First-principles data

compound & space group & system & theory & result \\
\hline
BaLaAgS$_3$ & P2$_1$/m, monoclinic & - & BLYP & electron band mass 0.78 m₀ \\
BaRh$_2$Si$_2$ & P2$_1$/c, monoclinic & (010) face, 6.6 Å thin film & DFT-r2SCAN & mean nearest-neighbor separation 2.487 Å; z$_{max}$ − z$_{min}$ of the slab's atomic positions 5.462 Å; separation of the closest pair of atoms 2.250 Å \\
RbGaP & C2/m & (010) surface, 9.9 Å film & SevenNet-l3i5 (machine-learned potential) & E$_{surf}$ 0.2 J m-2 \\
ScHfIrCu & F$\bar{4}$3m, cubic & - & r2SCAN+D3(BJ) & density of states within about 0.2 eV of the Fermi energy 0.621 states/eV per atom; mean magnitude of the group velocity on the Fermi surface 4.279 10⁵ m/s \\